Calculated properties

- monolayer WSe₂ with an adsorbed Ti_2 cluster, lowest-energy structure found, unreacted with the surface: r2SCAN+rVV10 (remark: this method missed its lab check) binding energy per atom against isolated adatoms (positive if bound) 0.45 eV, energy to detach one atom as an isolated adatom 0.90 eV, energy per atom relative to the bulk metal 2.89 eV, binding energy per atom against free atoms (positive if bound) 1.99 eV
- Sb_3 on α-cristobalite SiO₂(101) with 4.9 F/nm², lowest-energy structure found, unreacted with the surface: r2SCAN+rVV10 (remark: this method missed its lab check) binding energy per atom against isolated adatoms (positive if bound) 1.69 eV, energy to detach one atom as an isolated adatom 2.31 eV, binding energy per atom against free atoms (positive if bound) 1.86 eV
- Mn_2 on clean Ge(100)-p(2×2) with buckled dimers, energetically lowest form found, including reactive binding to the surface: PBEsol (remark: the same calculation in r2SCAN+rVV10 missed its lab check; an atom lies within the surface; it reacts with the surface, and a lower structure may well be missing; its magnetic state differs between methods) binding energy per atom against isolated adatoms (positive if bound) 0.17 eV
- Pd_5 on clean W-terminated WC(0001), lowest-energy structure found, unreacted with the surface: r2SCAN+rVV10 (remark: this method missed its lab check; a larger cell may hold a lower, longer shape) binding energy per atom against isolated adatoms (positive if bound) 0.14 eV, energy to detach one atom as an isolated adatom 0.28 eV, binding energy per atom against free atoms (positive if bound) 5.01 eV, energy to split into adsorbed clusters of 3 and 2 atoms 0.36 eV
- Co_2 cluster on the clean MgO(100) surface, lowest-energy structure found, unreacted with the surface: r2SCAN+rVV10 (remark: this method missed its lab check) binding energy per atom against isolated adatoms (positive if bound) 0.46 eV, energy to detach one atom as an isolated adatom 0.91 eV, binding energy per atom against free atoms (positive if bound) 2.05 eV
- Pt3 cluster on Ag(111), lowest-energy structure found, unreacted with the surface: r2SCAN+rVV10 (remark: this method missed its lab check) binding energy per atom against isolated adatoms (positive if bound) 0.60 eV, energy to detach one atom as an isolated adatom 1.08 eV, energy per atom relative to the bulk metal 1.47 eV, binding energy per atom against free atoms (positive if bound) 4.64 eV
- Ru_4 cluster on the clean IrO₂(110) surface, lowest-energy structure found, unreacted with the surface: r2SCAN+rVV10 (remark: this method missed its lab check; may include a change of the surface itself; the thin slab distorts) binding energy per atom against isolated adatoms (positive if bound) 1.11 eV, energy to detach one atom as an isolated adatom 2.10 eV
- supported Sn_4 cluster on Ru(0001) with a quarter-monolayer (2×2) adlayer of hcp-site O, lowest-energy structure found, unreacted with the surface: PBEsol (remark: the same calculation in r2SCAN+rVV10 missed its lab check) binding energy per atom against isolated adatoms (positive if bound) 0.01 eV, energy to detach one atom as an isolated adatom -0.32 eV, energy to split into adsorbed clusters of 2 and 2 atoms 0.11 eV
- Co_6 cluster on the clean RuO₂(110) surface, lowest-energy structure found, unreacted with the surface: r2SCAN+rVV10 (remark: this method missed its lab check; the slab's magnetism may be an artefact) binding energy per atom against isolated adatoms (positive if bound) 0.48 eV, energy to detach one atom as an isolated adatom 0.47 eV, binding energy per atom against free atoms (positive if bound) 4.15 eV
- Mo_4/h-BN monolayer, lowest-energy structure found, unreacted with the surface: r2SCAN+rVV10 (remark: this method missed its lab check) binding energy per atom against isolated adatoms (positive if bound) 2.07 eV, energy to detach one atom as an isolated adatom 3.23 eV, energy per atom relative to the bulk metal 3.67 eV, binding energy per atom against free atoms (positive if bound) 2.31 eV, energy to split into adsorbed clusters of 2 and 2 atoms 3.08 eV
- W_3 cluster on the clean α-Al₂O₃(0001) surface, lowest-energy structure found, unreacted with the surface: r2SCAN+rVV10 (remark: this method missed its lab check; the flat form isn't level) binding energy per atom against isolated adatoms (positive if bound) 2.31 eV, energy to detach one atom as an isolated adatom 4.01 eV, energy per atom relative to the bulk metal 3.80 eV, binding energy per atom against free atoms (positive if bound) 4.55 eV
- W_6 cluster on the clean ZrN(100) surface, lowest-energy structure found, unreacted with the surface: PBEsol (remark: the same calculation in r2SCAN+rVV10 missed its lab check) binding energy per atom against isolated adatoms (positive if bound) 2.16 eV, energy to detach one atom as an isolated adatom 2.50 eV, energy per atom relative to the bulk metal 2.19 eV, binding energy per atom against free atoms (positive if bound) 6.96 eV, energy to split into adsorbed clusters of 4 and 2 atoms 2.87 eV, energy to split into adsorbed clusters of 3 and 3 atoms 4.42 eV
- Ir6 cluster on Cu(111), lowest-energy structure found, unreacted with the surface: RPBE (remark: the same calculation in r2SCAN+rVV10 missed its lab check; a larger cell may hold a lower, longer shape) binding energy per atom against isolated adatoms (positive if bound) 1.55 eV, energy to detach one atom as an isolated adatom 2.56 eV, energy per atom relative to the bulk metal 1.39 eV, binding energy per atom against free atoms (positive if bound) 5.14 eV, energy to split into adsorbed clusters of 4 and 2 atoms 2.79 eV, energy to split into adsorbed clusters of 3 and 3 atoms 3.23 eV
- Pt_4 cluster on the clean m-HfO₂(-111) surface, lowest-energy structure found, unreacted with the surface: PBEsol (remark: the same calculation in r2SCAN+rVV10 missed its lab check; rests on an intact structure that is metastable against reacting with the surface; a cluster changed between flat and heaped in this method) binding energy per atom against isolated adatoms (positive if bound) 1.31 eV, energy to detach one atom as an isolated adatom 1.93 eV
- a 2-atom Au cluster on Si(100)-(2×1), with one H on each dimer atom, lowest form found, including any reaction with the surface: r2SCAN+rVV10 (remark: this method missed its lab check; it reacts with the surface, and a lower structure may well be missing) binding energy per atom against isolated adatoms (positive if bound) 0.39 eV, energy per atom relative to the bulk metal 1.04 eV, binding energy per atom against free atoms (positive if bound) 2.78 eV
- W2 cluster adsorbed on the bare (100) surface of distorted cubic TaN, lowest-energy structure found, unreacted with the surface: PBEsol (remark: the same calculation in r2SCAN+rVV10 missed its lab check; rests on an intact structure that is metastable against reacting with the surface; a soft, vacancy-free slab, unlike the real crystal) binding energy per atom against isolated adatoms (positive if bound) 1.07 eV, energy to detach one atom as an isolated adatom 2.14 eV, energy per atom relative to the bulk metal 3.00 eV, binding energy per atom against free atoms (positive if bound) 6.15 eV
- 3-atom Ti cluster on the Ti(0001) surface, lowest-energy structure found, unreacted with the surface: r2SCAN+rVV10 (remark: this method missed its lab check; the slab's magnetism may be an artefact) binding energy per atom against isolated adatoms (positive if bound) 0.09 eV, energy to detach one atom as an isolated adatom 0.25 eV, energy per atom relative to the bulk metal 0.59 eV, binding energy per atom against free atoms (positive if bound) 4.28 eV
- a 6-atom Sn cluster on Mo(110), lowest form found, unreacted with the surface: PBEsol (remark: the same calculation in r2SCAN+rVV10 missed its lab check; a larger cell may hold a lower, longer shape) binding energy per atom against isolated adatoms (positive if bound) 0.10 eV, energy to detach one atom as an isolated adatom 0.01 eV, energy to split into adsorbed clusters of 4 and 2 atoms -0.17 eV, energy to split into adsorbed clusters of 3 and 3 atoms -0.17 eV
- monolayer WS₂ with an adsorbed Ti_5 cluster, lowest-energy structure found, unreacted with the surface: r2SCAN+rVV10 (remark: this method missed its lab check; rests on an intact structure that is metastable against reacting with the surface) binding energy per atom against isolated adatoms (positive if bound) 1.32 eV, energy to detach one atom as an isolated adatom 1.66 eV, energy per atom relative to the bulk metal 1.69 eV, binding energy per atom against free atoms (positive if bound) 3.18 eV, energy to split into adsorbed clusters of 3 and 2 atoms 1.63 eV
- cluster of 3 Mo atoms on adsorbate-free tetragonal W₂N(001) isostructural with β-Mo₂N, lowest-energy structure found, unreacted with the surface: PBEsol (remark: the same calculation in r2SCAN+rVV10 missed its lab check; rests on an intact structure that is metastable against reacting with the surface; the surface is metastable, as it has a lower form) binding energy per atom against isolated adatoms (positive if bound) 0.53 eV, energy to detach one atom as an isolated adatom 1.18 eV, energy per atom relative to the bulk metal 1.35 eV, binding energy per atom against free atoms (positive if bound) 5.77 eV
- supported W_2 cluster on NH₂- and NH-covered β-Si₃N₄(10-10) (4.5 and 4.5 per nm², respectively), lowest-energy structure found, unreacted with the surface: r2SCAN+rVV10 (remark: this method missed its lab check; may include a change of the surface itself; rests on an intact structure that is metastable against reacting with the surface) binding energy per atom against isolated adatoms (positive if bound) 1.98 eV, energy to detach one atom as an isolated adatom 3.95 eV
- Ir2 cluster on Ta(110), lowest-energy structure found, unreacted with the surface: PBEsol (remark: the same calculation in r2SCAN+rVV10 missed its lab check) binding energy per atom against isolated adatoms (positive if bound) -0.14 eV, energy to detach one atom as an isolated adatom -0.28 eV, energy per atom relative to the bulk metal -0.43 eV, binding energy per atom against free atoms (positive if bound) 8.81 eV
- Ta_2 on clean β-Mo₂N(001), lowest-energy structure found, unreacted with the surface: RPBE (remark: the same calculation in r2SCAN+rVV10 missed its lab check; rests on an intact structure that is metastable against reacting with the surface) binding energy per atom against isolated adatoms (positive if bound) 0.28 eV, energy to detach one atom as an isolated adatom 0.56 eV, energy per atom relative to the bulk metal 1.80 eV, binding energy per atom against free atoms (positive if bound) 5.68 eV
- cluster of 2 Ru atoms on a 4H-SiC(0001) surface whose top-layer Si atoms are each terminated by a single H, energetically lowest form found, including reactive binding to the surface: rev-vdW-DF2 (remark: the same calculation in r2SCAN+rVV10 missed its lab check; it reacts with the surface, and a lower structure may well be missing) binding energy per atom against isolated adatoms (positive if bound) 1.42 eV, energy per atom relative to the bulk metal 2.47 eV, binding energy per atom against free atoms (positive if bound) 4.69 eV